Mn2SeTe [P2/m], under uniaxial strain of -1.5% in the [001] direction by r2SCAN → longest distance from Se to its first shell of neighbours 2.834 Å, mean transverse strain 0.347 %
Ta4SeS, atomically thin sheet by PBE → lattice constant a 3.363 Å, mean distance to the nearest neighbour 2.677 Å, height between the outermost atoms 7.112 Å
caesium silver antimony chloride double perovskite, (110) plane strained biaxially by +2% by PBEsol → static dielectric constant 14.4
NbWO4 [P21/c], under 4 GPa by SCAN → density of states within about 0.4 eV of the Fermi level 0.887 states/eV per atom